* monoclinic HfO2 in P21/c, interstitial Ir, net spin 1 μB at charge +2 and 0 μB at charge +1: hybrid DFT (HSE06) (remark: the host also self-traps holes; from an extrapolated curve; such barriers missed their lab check, and real ones can be far lower) classical h⁺ capture barrier (CCD curve crossing, q_initial = +1) 0.61 eV
* β-silicon nitride in P6_3/m, #176, niobium replacing silicon, total magnetic moment 1 μB for q = -2 and 0 μB for q = -3: DFT (r2SCAN) (remark: one charge is never the lowest (negative U); one vibration describes it poorly; one charge would lose its carrier to a band; such barriers missed their lab check, and real ones can be far lower) classical e⁻ capture barrier (CCD curve crossing, q_initial = -2) 0.86 eV, Marcus barrier for conduction-band electron capture by the -2 charge state 0.38 eV, Marcus activation energy for hole capture by the defect in charge state -3 2.40 eV